Simulation summary

Compound, Space group, Theory, Remark, ΔH_mix relative to BaSrO4 (Cmmm) and BaCaO4 (Cmmm) [meV per atom]
Ba2SrCaO8, Immm, HSE06, doubtful: it includes the strain energy of another functional's geometry, -4.999